transition-state theory on HSE06-D3(BJ)//r2SCAN+rVV10 (no better than guessing on published processes) predicts that the initial uptake of (cyclopentadienyl)tris(dimethylamido)hafnium with no inhibitor on native molybdenum oxide, modeled as amorphous MoO3 with 4.1 OH groups per nm², compared with amorphous SiO2 with 4.1 OH groups per nm² (at 10 Pa precursor) (remark: r2SCAN+rVV10 missed its lab check on sticking probabilities; first steps on ideal surfaces, not a film's selectivity; one patch of a glass that a learned potential made; the slab has a lower form; this approach missed its lab check on selectivity; uptake on oxidised Mo may be too high) has a base-10 logarithm of the oxidized-Mo-to-SiO2 uptake rate ratio at 150 °C of 0.0, a base-10 logarithm of the oxidized-Mo-to-SiO2 uptake rate ratio at 250 °C of 0.0 and a base-10 logarithm of the oxidized-Mo-to-SiO2 uptake rate ratio at 350 °C of 0.0.